First-principles data

formula  symmetry  system  functional  remark  result
lithium teflate  #12  -  r²SCAN  -  volume 16.6 Å³/atom
La$_3$RuSbSiO$_2$Br  #129  -  r²SCAN  -  magnetic moment 0.00 μB/atom
V$_5$Re$_4$S  #63  -  r²SCAN  -  bulk modulus 274 GPa
Mg6Sb2Te3  I-4m2  -  HSE06  -  calculated band gap 2.06 eV
LaHI$_2$  #194  -  r²SCAN+rVV10  -  volume 30.0 Å³/atom
TlZnO(AsO$_4$)  #58  -  HSE06  -  calculated least direct gap 2.39 eV; calculated band gap with spin-orbit coupling 2.17 eV
Cu$_2$BeGeSe$_4$  #82  -  HSE06  -  calculated band gap 1.38 eV
YHf2ZrN4  R-3m  -  PBEsol  -  calculated band gap 0.00 eV
Cs$_8$TlPb$_8$Br$_{23}$ (011)  #8  -  r²SCAN+rVV10  -  surface energy 0.21 J/m2
ordered NbHg$_{0.5}$Zn$_{2.5}$  #123  -  r²SCAN+rVV10  -  volume 15.6 Å³/atom
Ag$_2$HgSiSeS$_3$ (001)  #8  -  r²SCAN  may be polar  surface energy 0.90 J/m2
KV$_4$S$_8$ (10$\bar{1}$4)  #160  -  r²SCAN  -  adsorption energy of H by r2SCAN -0.18 eV; adsorption energy of OH by r2SCAN 0.29 eV; adsorption energy of H less that of OH by r2SCAN -0.47 eV
ScCu14Al  Amm2  (100) surface  r²SCAN  on the ScCu7 side of (100), N next to Sc, H to Cu and Sc  barrier to splitting adsorbed NH3 in r2SCAN 1.01 eV; transition-state energy for splitting NH3 in r2SCAN -0.27 eV
V2W3O14  P1  -  r²SCAN  -  electronic permittivity by r2SCAN 5.56
Y$_4$Bi$_2$O$_{11}$  #5  -  HSE06  -  calculated least direct gap 2.26 eV; calculated band gap with spin-orbit coupling 2.30 eV
CoCuAl$_2$  #67  -  r²SCAN  -  shear modulus 99 GPa; Young's modulus 247 GPa
Al$_4$Cr$_5$Se$_{12}$  #10  -  r²SCAN+rVV10  -  density 4.67 g/cm³; energy above competing phases 37 meV/atom; cohesive energy 4.01 eV/atom; states at Fermi level 0.23 per eV per atom
MgV2O5  Cmcm  -  r²SCAN+U+rVV10  -  largest atomic moment 0.70 μB; magnetisation 0.00 T; lead of parallel spins over the best other order -3 meV per magnetic atom
ordered Hf$_{0.4}$Zr$_{0.6}$Ge  #139  -  r²SCAN  -  mean energy of a set of vacancies 2.81 eV
ZnAlSiN3  P21  -  r²SCAN  -  volume 10.3 Å³/atom
CaNi7Pt48Zn7Sn  F-43m  -  r²SCAN  -  volume 14.8 Å³/atom
CsTb$_3$Ni$_2$Cu$_6$Si$_6$As$_2$  #115  -  r²SCAN  -  formation energy -0.61 eV/atom
ordered GaGe$_{0.5}$Si$_{0.5}$Se  #166  -  r²SCAN+rVV10  -  volume 23.6 Å³/atom
Bi$_{12}$HfO$_{20}$  #197  -  r²SCAN  -  mean surface energy of the equilibrium shape 0.54 J/m²; flatness of the equilibrium shape 1; elongation of the equilibrium shape 1; sphericity of the equilibrium shape 0.97; formation energy of a 5 nm particle -1.420 eV per atom